DFT results

transition-state theory on r²SCAN+rVV10 run on OH-terminated amorphous SiO₂ (4.1 OH nm⁻²), reaction OH* + OctPO3H2 → C8H18O3P* + H2O (OctPO3H2 = octylphosphonic acid), 2.90 nm² periodic slab, gas held at 10 Pa (remark: this method missed its lab check on sticking probabilities; one patch of a glass that a learned potential made; the slab has a lower form; with estimated vibrations) finished: Arrhenius E_a of the reaction from the adsorbed state at 250 °C = 0.87 eV, log10 of the attempt frequency for reaction from the adsorbed state in s⁻¹ at 250 °C = 11.8, log10 of the first-order rate constant for reaction of the adsorbed species, in s⁻¹, at 250 °C = 3.3, decadic logarithm of the reverse reaction rate constant, k in s⁻¹, at 250 °C = 6.8, lg of the reactive collision probability at the surface at 250 °C = -1.5
transition-state theory on r²SCAN+rVV10 run on bare Cu(111) surface, reaction [C4H9S]* + TaCl5 → Cl* + [C4H9S]TaCl4 at a full inhibitor layer of butanethiol (bound by BuSH → C4H9S* + ½ H2; 6.1 per nm²), less one molecule per cell,, 1.48 nm² periodic slab, gas held at 10 Pa (remark: not checked against measurements; from a constrained structure, not a true saddle; the top may be a constrained point on the way into the layer; with estimated vibrations) finished: Arrhenius E_a of the reaction from the adsorbed state at 400 °C = 1.00 eV, log10 of the attempt frequency for reaction from the adsorbed state in s⁻¹ at 400 °C = 12.2, log10 of the first-order rate constant for reaction of the adsorbed species, in s⁻¹, at 400 °C = 4.7, lg of the reactive collision probability at the surface at 400 °C = -7.4
transition-state theory on optB88-vdW//r²SCAN+rVV10 run on bare TiN(100), reaction [C6H6N]* + Ru(C6H6)(chd) → [C6H6N]Ru(C6H6)* + chd (Ru(C6H6)(chd) = (benzene)(1,3-cyclohexadiene)ruthenium) at a full inhibitor layer of aniline (bound by aniline → C6H6N* + ½ H2; 4.5 per nm²), 1.78 nm² cell, gas at 10 Pa (remark: not checked against measurements; from a constrained structure, not a true saddle; with estimated vibrations) finished: Arrhenius E_a of the reaction from the adsorbed state at 250 °C = 5.47 eV, log10 of the first-order rate constant for reaction of the adsorbed species, in s⁻¹, at 250 °C = -39.7, lg of the reactive collision probability at the surface at 250 °C = -51.9
transition-state theory on optB88-vdW//r²SCAN+rVV10 run on bare W(110) surface, reaction Hf(OtBu)4 → C16H35HfO4* + H* (by C-H scission; Hf(OtBu)4 = tetrakis(tert-butoxo)hafnium) at a full inhibitor layer of bis(dimethylamino)dimethylsilane (bound by SiMe2(NMe2)2 → SiC4H12N* + C2H6N*; 1.3 per nm²), 1.48 nm² periodic slab, gas held at 10 Pa (remark: not checked against measurements; the inhibitors move aside, over an unknown barrier; with estimated vibrations) finished: Arrhenius E_a of the reaction from the adsorbed state at 250 °C = 1.45 eV, log10 of the first-order rate constant for reaction of the adsorbed species, in s⁻¹, at 250 °C = -4.3, decadic logarithm of the reverse reaction rate constant, k in s⁻¹, at 250 °C = 7.0, lg of the reactive collision probability at the surface at 250 °C = -14.9
transition-state theory on rev-vdW-DF2//r²SCAN+rVV10 run on bare Ru(0001) surface, reaction MoO2Cl2 → MoO2Cl* + Cl* at a full inhibitor layer of butylphosphonic acid (bound by BuPO3H2 → PC4H10O3* + ½ H2; 5.7 per nm²), 1.57 nm² periodic slab, gas held at 10 Pa (remark: not checked against measurements; an inhibitor lifts off the surface, over an unknown barrier; includes a rearrangement of the surface; the adsorbed precursor is ionized, so this holds only at about one per cell; the inhibitors move aside, over an unknown barrier; the reference layer relaxed to a lower form; the top may be a constrained point on the way into the layer; with estimated vibrations) finished: Arrhenius E_a of the reaction from the adsorbed state at 400 °C = 0.69 eV, log10 of the first-order rate constant for reaction of the adsorbed species, in s⁻¹, at 400 °C = 7.1, log10 of the forward turnover frequency in s⁻¹ at 400 °C, neglecting the reverse reaction = 0.1
transition-state theory on HSE06-D3(BJ)//r²SCAN+rVV10 run on amorphous MoO₃ with 4.1 OH/nm² (model of the native oxide on Mo), reaction Mo(cht)(CO)3 → Mo(cht)(CO)2* + CO (Mo(cht)(CO)3 = tricarbonyl(cycloheptatriene)molybdenum), 1.46 nm² periodic slab, gas held at 10 Pa (remark: r2SCAN+rVV10 missed its lab check on sticking probabilities; an electron probably moves on adsorption; an upper limit; from a constrained structure, not a true saddle; one patch of a glass that a learned potential made; with estimated vibrations) finished: Arrhenius E_a of the reaction from the adsorbed state at 250 °C = 0.59 eV, log10 of the first-order rate constant for reaction of the adsorbed species, in s⁻¹, at 250 °C = 6.3
transition-state theory on r²SCAN+rVV10 run on amorphous HfO2 with 6.7 OH per nm², reaction O-H* + Hf(NEtMe)4 → O-Hf(NEtMe)3* + HNEtMe (Hf(NEtMe)4 = tetrakis(ethylmethylamido)hafnium) at a full inhibitor layer of acetylacetone (enol) (bound by Hacac + OH* → C5H7O2* + H2O; 3.3 per nm²), 1.19 nm² cell, gas at 10 Pa (remark: not checked against measurements; a surface atom is drawn up, over an unknown barrier; an unconfirmed saddle; crowded by its periodic images; one patch of a glass that a learned potential made; with estimated vibrations) finished: Arrhenius E_a of the reaction from the adsorbed state at 250 °C = 1.90 eV, log10 of the attempt frequency for reaction from the adsorbed state in s⁻¹ at 250 °C = 9.4, log10 of the first-order rate constant for reaction of the adsorbed species, in s⁻¹, at 250 °C = -8.9
transition-state theory on optB88-vdW//r²SCAN+rVV10 run on amorphous Si₃N₄ with surface densities of 4.3 NH₂ and 4.3 NH per nm², reaction N-H* + MoOF4 → N-MoOF3* + HF at a full inhibitor layer of acetic acid (bound by AcOH + NH2* → C2H3O2* + NH3; 4.3 per nm²), 1.16 nm² periodic slab, gas held at 10 Pa (remark: not checked against measurements; a structure isn't fully relaxed; from a constrained structure, not a true saddle; its edge-sharing tetrahedra may be unusually reactive; one patch of a glass that a learned potential made; the slab has a lower form; with estimated vibrations) finished: Arrhenius E_a of the reaction from the adsorbed state at 400 °C = 1.37 eV, log10 of the first-order rate constant for reaction of the adsorbed species, in s⁻¹, at 400 °C = 3.0, decadic logarithm of the reverse reaction rate constant, k in s⁻¹, at 400 °C = 7.0, lg of the reactive collision probability at the surface at 400 °C = -4.0
transition-state theory on rev-vdW-DF2//r²SCAN+rVV10 run on OH-terminated amorphous Al₂O₃ (7.2 OH nm⁻²), reaction O-H* + AlMe2(OiPr) → O-AlMe(OiPr)* + CH4 (AlMe2(OiPr) = isopropoxodimethylaluminium) at a full inhibitor layer of acetic acid (bound by AcOH + OH* → C2H3O2* + H2O; 5.4 per nm²), less one molecule per cell,, 1.11 nm² periodic slab, gas held at 10 Pa (remark: not checked against measurements; one patch of a glass that a learned potential made; the reference layer relaxed to a lower form; the slab has a lower form; with estimated vibrations) finished: Arrhenius E_a of the reaction from the adsorbed state at 250 °C = 1.62 eV, log10 of the first-order rate constant for reaction of the adsorbed species, in s⁻¹, at 250 °C = -2.0, decadic logarithm of the reverse reaction rate constant, k in s⁻¹, at 250 °C = 7.4, lg of the reactive collision probability at the surface at 250 °C = -10.5
transition-state theory on r²SCAN+rVV10 run on bare Mo(110) surface, reaction [C5H7O2]* + MoCl5 → Cl* + [C5H7O2]MoCl4* at a full inhibitor layer of acetylacetone (enol) (bound by Hacac → C5H7O2* + ½ H2; 3.3 per nm²), 1.54 nm² periodic slab, gas held at 10 Pa (remark: not checked against measurements; each molecule is taken to wait as the bound ion; from a constrained structure, not a true saddle; the adsorbed precursor is ionized, so this holds only at about one per cell; with estimated vibrations) finished: Arrhenius E_a of the reaction from the adsorbed state at 400 °C = 1.33 eV, log10 of the attempt frequency for reaction from the adsorbed state in s⁻¹ at 400 °C = 12.0, log10 of the first-order rate constant for reaction of the adsorbed species, in s⁻¹, at 400 °C = 2.0, log10 of the forward turnover frequency in s⁻¹ at 400 °C, neglecting the reverse reaction = 1.9
transition-state theory on optB88-vdW//r²SCAN+rVV10 run on Cu₂O(100) with a bridging OH density of 5.6 nm⁻², as a model of the native oxide on Cu, reaction pyridine → C5H4N* + H* (by C-H scission), 1.43 nm² periodic slab, gas held at 10 Pa (remark: r2SCAN+rVV10 missed its lab check on sticking probabilities) finished: Arrhenius E_a of the reaction from the adsorbed state at 250 °C = 1.55 eV, log10 of the first-order rate constant for reaction of the adsorbed species, in s⁻¹, at 250 °C = -2.2, decadic logarithm of the reverse reaction rate constant, k in s⁻¹, at 250 °C = 1.8, log10 of the forward turnover frequency in s⁻¹ at 250 °C, neglecting the reverse reaction = -7.6
transition-state theory on HSE06-D3(BJ)//r²SCAN+rVV10 run on OH-terminated amorphous TiO₂ (4.1 OH nm⁻²), reaction O-H* + Ru(EtCp)2 → O-Ru(EtCp)* + EtCpH (Ru(EtCp)2 = bis(ethylcyclopentadienyl)ruthenium) at a full inhibitor layer of acetylacetone (enol) (bound by Hacac + OH* → C5H7O2* + H2O; 2.0 per nm²), 1.46 nm² periodic slab, gas held at 10 Pa (remark: not checked against measurements; from a constrained structure, not a true saddle; one patch of a glass that a learned potential made; with estimated vibrations) finished: Arrhenius E_a of the reaction from the adsorbed state at 250 °C = 3.33 eV, log10 of the first-order rate constant for reaction of the adsorbed species, in s⁻¹, at 250 °C = -19.4, decadic logarithm of the reverse reaction rate constant, k in s⁻¹, at 250 °C = 2.9, lg of the reactive collision probability at the surface at 250 °C = -26.3